With r2SCAN+rVV10, we obtain for CeK₃Br₇ (Cm) an electron effective mass m_n* (density of states) of 31 m₀, an electron effective density of states (Nc) at room temperature of 4.2e+21 cm⁻³, a splitting between the lowest and second-lowest conduction bands of 0.04 eV, a hole effective mass m_p* of 2.2 m₀, a density of states effective mass of holes of 4.6 m₀ and a N_v at room temperature of 2.5e+20 cm⁻³.
Calculations on ScKSe₄ (P4/nbm) with r2SCAN+rVV10 yield an electron effective mass m_n* (density of states) of 2.9 m₀, an electron effective density of states (Nc) at room temperature of 1.3e+20 cm⁻³, a splitting between the lowest and second-lowest conduction bands of 0.24 eV, a hole effective mass m_p* of 0.44 m₀, a density of states effective mass of holes of 1.1 m₀ and a N_v at room temperature of 2.7e+19 cm⁻³.
Calculations on TaK₃Cl₂F₆ (P3̄m1) with r2SCAN yield an electron effective mass m_n* (density of states) of 16 m₀, an electron effective density of states (Nc) at room temperature of 1.6e+21 cm⁻³, a splitting between the lowest and second-lowest conduction bands of 0.03 eV, a hole effective mass m_p* of 17 m₀, a density of states effective mass of holes of 19 m₀ and a N_v at room temperature of 2.1e+21 cm⁻³.
With r2SCAN+rVV10, we obtain for C12H15NO4S (P-1) an electron effective mass m_n* (density of states) of 7.0 m₀, an electron effective density of states (Nc) at room temperature of 4.6e+20 cm⁻³, a splitting between the lowest and second-lowest conduction bands of 0.21 eV, a hole effective mass m_p* of 6.6 m₀, a density of states effective mass of holes of 5.7 m₀ and a N_v at room temperature of 3.5e+20 cm⁻³.
Calculations on K₃AsO₃S (R3c) with r2SCAN yield an electron effective mass m_n* (density of states) of 0.48 m₀, an electron effective density of states (Nc) at room temperature of 8.4e+18 cm⁻³, a splitting between the lowest and second-lowest conduction bands of 0.84 eV, a hole effective mass m_p* of 23 m₀, a density of states effective mass of holes of 23 m₀ and a N_v at room temperature of 2.8e+21 cm⁻³.
With r2SCAN, we obtain for HgRb₂F₅ (C2/c) an electron effective mass m_n* (density of states) of 18 m₀, an electron effective density of states (Nc) at room temperature of 2e+21 cm⁻³, a gap to the next-higher conduction band in the same spin channel of 0.00 eV, a hole effective mass m_p* of 2.2 m₀, a density of states effective mass of holes of 7.6 m₀ and a N_v at room temperature of 5.3e+20 cm⁻³.
With r2SCAN+U+rVV10, we obtain for Mn(N₂H₅)Cl₃·2H₂O (P2₁/c) an electron effective mass m_n* (density of states) of 0.60 m₀, an electron effective density of states (Nc) at room temperature of 1.2e+19 cm⁻³, a gap to the next-higher conduction band in the same spin channel of 0.26 eV, a density of states effective mass of holes of 25 m₀, a N_v at room temperature of 3.2e+21 cm⁻³ and a VB1–VB2 splitting in the spin channel of the VBM of 0.00 eV.
With r2SCAN, we obtain for PtNaRbF₆ (P312) an electron effective mass m_n* (density of states) of 24 m₀, an electron effective density of states (Nc) at room temperature of 3e+21 cm⁻³, a splitting between the lowest and second-lowest conduction bands of 0.00 eV, a hole effective mass m_p* of 28 m₀, a density of states effective mass of holes of 35 m₀ and a N_v at room temperature of 5.2e+21 cm⁻³.